First-principles data

- MnCo(11-20) slab (P-6m2, hexagonal), d_slab = 6.1 Å: WC (remark: doubtful) D(E) averaged from about 0.2 eV below to about 0.2 eV above EF 1.464 states/eV per atom, spin polarization P close to the Fermi level -11.89 %, largest atomic spin magnetic moment 3.355 μB
- CaSn(010) slab (Cmcm, orthorhombic), d_slab = 22.9 Å: DFT-LDA D(E) averaged from about 0.2 eV below to about 0.2 eV above EF 0.459 states/eV per atom
- Hf3Ge2(100) slab (P4/mbm, tetragonal), d_slab = 14.2 Å: DFT (PBEsol) D(E) averaged from about 0.2 eV below to about 0.2 eV above EF 0.809 states/eV per atom
- L12 PtNi3(111) slab, d_slab = 8.4 Å: WC D(E) averaged from about 0.2 eV below to about 0.2 eV above EF 1.734 states/eV per atom, spin polarization P close to the Fermi level -72.49 %, largest atomic spin magnetic moment 0.769 μB
- hexagonal dinickel phosphide(10-10) slab, d_slab = 20.1 Å: r2SCAN meta-GGA D(E) averaged from about 0.2 eV below to about 0.2 eV above EF 0.554 states/eV per atom
- TiSi (Fm-3m), (110) surface, 8.9 Å film: DFT (PBE) D(E) averaged from about 0.2 eV below to about 0.2 eV above EF 0.676 states/eV per atom
- rock-salt hafnium mononitride(001) slab (Fm-3m, cubic), d_slab = 4.5 Å: PW91 D(E) averaged from about 0.2 eV below to about 0.2 eV above EF 0.482 states/eV per atom
- HfVN2(001) slab (Pmmn, orthorhombic), d_slab = 15.3 Å: r2SCAN meta-GGA D(E) averaged from about 0.2 eV below to about 0.2 eV above EF 0.473 states/eV per atom
- NiCu2(110) slab (Immm, orthorhombic), d_slab = 10.2 Å: PW91 (remark: doubtful) D(E) averaged from about 0.2 eV below to about 0.2 eV above EF 0.660 states/eV per atom
- LaRu2P2(101) slab (I4/mmm, tetragonal), d_slab = 3.8 Å: r2SCAN+rVV10 D(E) averaged from about 0.2 eV below to about 0.2 eV above EF 0.976 states/eV per atom
- TiVCo2Si2 (P21/m), (010) surface, 7.2 Å film: DFT-LDA D(E) averaged from about 0.2 eV below to about 0.2 eV above EF 1.107 states/eV per atom
- WC-type tungsten mononitride: PW91 D(E) averaged from about 0.2 eV below to about 0.2 eV above EF 0.524 states/eV per atom, average Fermi velocity 6.925 10⁵ m/s
- Mo2CSi (Pmn21), (100) surface, 7.5 Å film: r2SCAN meta-GGA D(E) averaged from about 0.2 eV below to about 0.2 eV above EF 0.692 states/eV per atom
- ZrTi2N2O (I4mm): DFT (PBEsol) D(E) averaged from about 0.2 eV below to about 0.2 eV above EF 0.517 states/eV per atom
- Ba2N (R-3m), (11-20) surface, 4.0 Å film: DFT (PBEsol) (remark: doubtful) D(E) averaged from about 0.2 eV below to about 0.2 eV above EF 0.255 states/eV per atom
- AlCu(101) slab (P4/mmm, tetragonal), d_slab = 10.7 Å: DFT (PBE) D(E) averaged from about 0.2 eV below to about 0.2 eV above EF 0.235 states/eV per atom
- TaZrN, (100) film, about 8 Å thick: AM05 D(E) averaged from about 0.2 eV below to about 0.2 eV above EF 0.811 states/eV per atom
- Ti2CN(110) slab (P4/mmm, tetragonal), d_slab = 6.4 Å: optB88-vdW D(E) averaged from about 0.2 eV below to about 0.2 eV above EF 0.327 states/eV per atom
- 4H-elemental silver(0001) slab, d_slab = 7.0 Å: WC (remark: doubtful: the k-mesh, or the interpolation on it, may be too coarse) D(E) averaged from about 0.2 eV below to about 0.2 eV above EF 0.310 states/eV per atom
- TiN (titanium mononitride), (001) slab, d_slab = 6.4 Å: DFT (PBEsol) D(E) averaged from about 0.2 eV below to about 0.2 eV above EF 0.411 states/eV per atom
- α-niobium subcarbide(100) slab (Pnma, orthorhombic), d_slab = 5.4 Å: DFT (PBEsol) D(E) averaged from about 0.2 eV below to about 0.2 eV above EF 0.975 states/eV per atom
- Au (gold), (111) slab, d_slab = 4.7 Å: PBE+D3 D(E) averaged from about 0.2 eV below to about 0.2 eV above EF 0.316 states/eV per atom
- tetragonal Ba-122(100) slab, d_slab = 11.7 Å: RPBE (remark: doubtful) D(E) averaged from about 0.2 eV below to about 0.2 eV above EF 1.097 states/eV per atom
- TaNbAl6 (C2/m), (010) surface, 9.6 Å film: DFT (PBE) D(E) averaged from about 0.2 eV below to about 0.2 eV above EF 0.451 states/eV per atom
- ZrSnS2Se2 (P2/m), sheet, 1 layer: PBE+D3(BJ) D(E) averaged from about 0.2 eV below to about 0.2 eV above EF 0.158 states/eV per atom
- CsCl-type iron monoaluminide(110) slab, d_slab = 6.1 Å: r2SCAN meta-GGA D(E) averaged from about 0.2 eV below to about 0.2 eV above EF 0.799 states/eV per atom, spin polarization P close to the Fermi level -50.00 %, largest atomic spin magnetic moment 2.596 μB
- B11 TiAg (P4/nmm): DFT (PBEsol) D(E) averaged from about 0.2 eV below to about 0.2 eV above EF 0.454 states/eV per atom, average Fermi velocity 4.019 10⁵ m/s
- CuSi2P3(11-20) slab (P3m1, trigonal), d_slab = 5.6 Å: PBE+D4 D(E) averaged from about 0.2 eV below to about 0.2 eV above EF 0.458 states/eV per atom
- Ir (iridium): BLYP D(E) averaged from about 0.2 eV below to about 0.2 eV above EF 0.984 states/eV per atom, average Fermi velocity 7.553 10⁵ m/s
- Zr2NiZnAl2 (C2/m), (010) surface, 3.8 Å film: DFT (PBEsol) D(E) averaged from about 0.2 eV below to about 0.2 eV above EF 0.975 states/eV per atom
- Ni2Ge (dinickel germanide) (Pnma, orthorhombic), (010) slab, d_slab = 7.6 Å: DFT (PBEsol) D(E) averaged from about 0.2 eV below to about 0.2 eV above EF 0.632 states/eV per atom
- cubic lanthanum dihydride(110) slab, d_slab = 9.9 Å: revPBE+D3(BJ) D(E) averaged from about 0.2 eV below to about 0.2 eV above EF 0.303 states/eV per atom